DFT results

crystal; symmetry; system; theory; remark; result
perovskite-phase CaTiO₃ with Ge occupying 1 of the Ti sites in 8 formula units; -; stress-free P-1 crystal, a ≤ b ≤ c along the pseudocubic cell edges; r2SCAN+rVV10; not checked against measurements; "lattice constant a 3.792 Å; lattice constant b 3.801 Å; lattice constant c 3.802 Å; volume per formula unit 54.79 Å³; mean bond angle at the anions that join octahedra 154.9 degrees; largest deviation of a cell angle from 90° 0.8 degrees"
Al2Ca; Fd-3m; 0.2 at.% excess Ca; RPBE + transition-state theory with r2SCAN vibrations; "the same calculation in r2SCAN missed its lab check on diffusion in compounds; a lower path may exist"; "Arrhenius activation energy at 300 °C of the net-transport (not tracer) diffusivity of Ca 1.33 eV; log10 of the net-transport (not tracer) diffusivity of Ca in cm²/s at 100 °C -22.9; log10 of the net-transport (not tracer) diffusivity of Ca in cm²/s at 300 °C -16.7; log10 of the net-transport (not tracer) diffusivity of Ca in cm²/s at 400 °C -14.9"
Sb_Ni in NiSi₂(111) (Si-terminated, site depth 3.8 Å); -; -; RPBE on rescaled rev-vdW-DF2 geometries; "the same calculation in rev-vdW-DF2 missed its lab check on pure metals; metastable, as a structure with a displaced host atom lies lower"; substitution energy (Sb taken from gaseous SbH3 minus 3/2 H2, Ni returned to ferromagnetic solid Ni) 4.03 eV
symmetric tilt grain boundary in hcp Hf with tilt axis [1-100] and grain boundary plane (11-22); -; -; DFT-r2SCAN; -; shortest Hf-Hf distance 2.98 Å
antipolar Pbca ZrO₂ co-doped with 3.12% Al and 3.12% Sc on the cation sublattice and charge-compensated by 1.56% vacancies on the O sublattice; -; fully relaxed, single Zr₃₀AlScO₆₃ SQS; r2SCAN+rVV10; -; "effective coordination number of Al 4.9; mean bond length of Al 1.905 Å; effective coordination number of Zr 6.7; mean bond length of Zr 2.144 Å; effective coordination number of Sc 6.8; mean bond length of Sc 2.177 Å"
[Co(C₃H₅O₃)(H₂O)₅]⁺(aq); -; "octahedral, quartet, ligand bound by 1 carboxyl O, protonated at alcohol O; ligand, in any protonation state: L-lactate"; B3LYP-D4/C-PCM with no outer waters; -; "O-H bond length of the most positive H 0.971 Å; zero-point energy 541.1 kJ/mol; coordination number of Co 6"
β-phase Ga₂O₃ (C2/m) at a doping level of 1.6×10²¹ cm⁻³ (Ce substituting for 4.17% of the Ga atoms); -; periodic array of neutral dopants, site beside 6 O, at the undoped r2SCAN lattice, site symmetry m; DFT-r2SCAN; not checked against measurements; "mean nearest-neighbor distance of Ce 2.290 Å; shortest nearest-neighbor distance of Ce 2.191 Å; longest nearest-neighbor distance of Ce 2.388 Å; displacement of Ce from the lattice site 0.30 Å; magnetic moment per dopant 0.82 μB; mean nearest-neighbor distance of the replaced atom in the undoped host 1.998 Å"
amorphous Si3N4 with 4.3 F and 4.3 NH per nm²; -; reaction N-H* + MoF6 → N-MoF5* + HF, 1.16 nm² cell; HSE06-D3(BJ)//r2SCAN+rVV10; "not checked against measurements; its edge-sharing tetrahedra may be unusually reactive; one patch of a glass that a learned potential made; the slab has a lower form"; "reaction energy (from the separated reactants to the adsorbed products) -0.61 eV; reaction energy (from the separated reactants to the separated products) -0.22 eV; desorption energy of the gaseous product 0.40 eV"
cyclopentadiene adsorbed on Ru(0001); -; -; detailed balance with unit sticking on RPBE//rev-vdW-DF2; the same calculation in rev-vdW-DF2 missed its lab check on binding energies; "log10 of the desorption rate constant in s⁻¹ (200 °C) 8.8; log10 of the desorption rate constant in s⁻¹ (300 °C) 10.3; log10 of the desorption rate constant in s⁻¹ (400 °C) 11.4"
In-Ga-Zn oxide (amorphous, 1:1:2 metal atomic ratio); -; "In atom (neighbours O at 2.05, 2.09, 2.11, 2.14 and 2.18 Å; nearest metal Zn at 3.03 Å; 4.65 Å from the defect) at an O vacancy (charge +1; the missing O was bonded to 1 In and 2 Ga; nearest metals Ga at 1.8 Å, Ga at 1.8 Å, In at 2.3 Å, Zn at 3.1 Å and Ga at 3.4 Å)"; LAK on r2SCAN geometries; "not checked against measurements; a learned potential made the glass; the isotropic part lacks core polarization; this form is never the stable one in HSE06"; "isotropic ¹¹⁵In hyperfine coupling 64.6 MHz; principal ¹¹⁵In hyperfine value (smallest in size) 60.2 MHz; principal ¹¹⁵In hyperfine value (middle in size) 61.3 MHz; principal ¹¹⁵In hyperfine value (largest in size) 72.3 MHz"
amorphous indium zinc oxide with an atomic In:Zn ratio of 1:1; -; "O atom (neighbours Zn at 2.07 Å (which has 4 O), In at 2.13 Å (5 O), In at 2.14 Å (5 O), In at 2.14 Å (5 O); 2.26 Å from the defect) at an O vacancy (charge +2; the missing O was bonded to 4 In; nearest metals In at 2.3 Å, In at 2.3 Å, In at 2.3 Å, In at 2.5 Å and In at 3.3 Å)"; LAK on r2SCAN geometries; "such values missed their lab check; a learned potential made the glass; the structure isn't a minimum in HSE06; includes a lasting rearrangement of the glass; the sign means little, as η is near 1"; "quadrupole coupling C_Q of ¹⁷O 2.00 MHz; field-gradient asymmetry η 0.97"
gaseous S(OH)2; -; name: dihydroxosulfur; PBE0-D3(BJ)//ωB97X-D3(BJ); "not checked against measurements; the ion is at best metastable"; "adiabatic electron affinity 0.08 eV; anion vertical detachment energy 2.44 eV"